DFT results

Compound  Symmetry  Functional  DOS within ~0.4 eV of E$_{F}$ [states/eV per atom]
HgInO  Cmme, orthorhombic  PBE  0.349